Calculations on Sr2Ag2SeTeF2 in P4mm with DFT-HSE06 yield a computed widest DOS gap near the Fermi level EF of 1.945 eV and a computed HOMO-LUMO energy gap ΔEHL of 1.945 eV. Calculations on a neutral Bi vacancy in YBiO2F2 in P-4m2 (24-atom cell) with DFT-HSE06 yield a computed widest DOS gap near the Fermi level EF of 3.054 eV, a computed HOMO-LUMO energy gap ΔEHL of 0.000 eV, a total magnetic moment per cell of 1 μ_B and a largest atomic spin magnetic moment of 0.090 μ_B. With DFT-HSE06, we obtain for Mg2CdZn3S6 in Cm a computed widest DOS gap near the Fermi level EF of 3.262 eV and a computed HOMO-LUMO energy gap ΔEHL of 3.262 eV. Calculations on a neutral vacant O site (4-fold site) in LiH3O2 in C2/m (48-atom cell) with RS-DDH yield a computed widest DOS gap near the Fermi level EF of 9.333 eV and a computed HOMO-LUMO energy gap ΔEHL of 9.333 eV. With DFT-r2SCAN, we obtain for a Ga-for-B substitution in beta-YbBO3 (1 in 8) (remark: 4f levels left out) a computed widest DOS gap near the Fermi level EF of 5.410 eV and a computed HOMO-LUMO energy gap ΔEHL of 5.410 eV. With DFT-HSE06, we obtain for a vanadium-for-Ta substitution in Ba2LaTaO6 in C2/m (1 in 4) a computed widest DOS gap near the Fermi level EF of 3.527 eV and a computed HOMO-LUMO energy gap ΔEHL of 3.527 eV. With DFT-PBEsol, we obtain for a neutral Li interstitial in Ga5Al2P7 in R3m (42-atom cell) a computed widest DOS gap near the Fermi level EF of 1.178 eV and a computed HOMO-LUMO energy gap ΔEHL of 0.000 eV. Calculations on an I-for-Te substitution (site 3 of 4) in InGa5Te4S2 in Cm (12.5% I) with GAM yield a computed widest DOS gap near the Fermi level EF of 0.829 eV and a computed HOMO-LUMO energy gap ΔEHL of 0.000 eV. With DD-r²SCANH, we obtain for a B-for-Ge substitution in GeO2 in Ima2 (1 in 12) a computed widest DOS gap near the Fermi level EF of 6.232 eV, a computed HOMO-LUMO energy gap ΔEHL of 6.232 eV, a total magnetic moment per cell of 1 μ_B and a largest atomic spin magnetic moment of 0.486 μ_B. As measured, undoped GeO2 (rutile, P42/mnm) has a band gap of 4.6 eV. Calculations on a neutral Ar interstitial in RbGeF2Cl in P21/m (40-atom cell) with DFT-HSE06 yield a computed widest DOS gap near the Fermi level EF of 4.558 eV and a computed HOMO-LUMO energy gap ΔEHL of 4.558 eV. Calculations on K4RhO5 in I4 with AM05 yield a computed widest DOS gap near the Fermi level EF of 0.469 eV and a computed HOMO-LUMO energy gap ΔEHL of 0.469 eV. Calculations on Te substituting for Mg in MgC2 in P42/mnm (1 in 8) with DFT-HSE06 yield a computed widest DOS gap near the Fermi level EF of 1.440 eV and a computed HOMO-LUMO energy gap ΔEHL of 1.440 eV. Calculations on In2Ga2Al3N7 in Cm with DD-r²SCANH yield a computed widest DOS gap near the Fermi level EF of 3.072 eV and a computed HOMO-LUMO energy gap ΔEHL of 3.072 eV. Calculations on antifluorite Mg2C with DFT-HSE06 yield a computed widest DOS gap near the Fermi level EF of 1.401 eV and a computed HOMO-LUMO energy gap ΔEHL of 1.401 eV. Calculations on tetragonal BaWO4 with DFT-r2SCAN yield a computed widest DOS gap near the Fermi level EF of 5.138 eV and a computed HOMO-LUMO energy gap ΔEHL of 5.138 eV. With revPBE0, we obtain for a Zr-for-In substitution in AgCd2InSe4 in I-42m (1 in 4) (remark: doubtful: the moment doesn't fit the electron count, so bands are partly filled on this k-mesh) a computed widest DOS gap near the Fermi level EF of 1.700 eV, a computed HOMO-LUMO energy gap ΔEHL of 0.000 eV, a total magnetic moment per cell of 0.750 μ_B and a largest atomic spin magnetic moment of 0.471 μ_B. Calculations on the neutral O interstitial in RbTaSBr4 in C2 (28-atom cell) with r²SCAN+D3(BJ)-ATM yield a computed widest DOS gap near the Fermi level EF of 1.641 eV and a computed HOMO-LUMO energy gap ΔEHL of 1.641 eV. Calculations on I substituting for Se (next to 3 Cr and 1 Cu) in CuCr4AlSe8 in F-43m (6.25% I) with DFT-r2SCAN (remark: doubtful: the moment doesn't fit the electron count, so bands are partly filled on this k-mesh) yield a computed widest DOS gap near the Fermi level EF of 0.535 eV and a computed HOMO-LUMO energy gap ΔEHL of 0.000 eV. With BEEF-vdW, we obtain for a neutral Sr vacancy in SrBeAsH in P4/nmm (32-atom cell) a computed widest DOS gap near the Fermi level EF of 1.341 eV and a computed HOMO-LUMO energy gap ΔEHL of 0.000 eV. With r²SCANh, we obtain for a neutral Nb antisite on the K site in orthorhombic KNbO3 (30-atom cell) (remark: doubtful: the moment doesn't fit the electron count, so bands are partly filled on this k-mesh) a computed widest DOS gap near the Fermi level EF of 2.046 eV, a computed HOMO-LUMO energy gap ΔEHL of 0.000 eV, a total magnetic moment per cell of 1.25 μ_B and a largest atomic spin magnetic moment of 0.453 μ_B. With DFT-HSE06, we obtain for a neutral vacant Al site (next to 2 P and 2 Sb) in Al4P2AsSb in Amm2 (32-atom cell) a computed widest DOS gap near the Fermi level EF of 0.311 eV and a computed HOMO-LUMO energy gap ΔEHL of 0.000 eV. Calculations on a Gd-for-Y substitution in fergusonite YNbO4 (1 in 4) with DFT-PBEsol yield a computed widest DOS gap near the Fermi level EF of 3.477 eV and a computed HOMO-LUMO energy gap ΔEHL of 3.477 eV. When undoped YNbO4 (C2/c) is measured, the band gap is 4.1 eV. With MGGAC, we obtain for PNO in P32 a computed widest DOS gap near the Fermi level EF of 6.682 eV and a computed HOMO-LUMO energy gap ΔEHL of 6.682 eV. Calculations on Sr substituting for Rb in RbGaH2 in Pnma (1 in 16) with DFT-HSE06 (remark: doubtful: the k-mesh, or the interpolation on it, may be too coarse) yield a computed widest DOS gap near the Fermi level EF of 1.868 eV.